First-principles data

Formula & Symmetry & System & Theory & Lowest zone-centre optic mode frequency (negative when imaginary) [cm-1] & Average ε$_{∞}$ & Direction-averaged n(0) \\
\hline
Th2N2Se & P-3m1 & +2% uniaxial strain along [1-100], other dimensions held & r2SCAN & 94.62 & 7.329 & 2.707 \\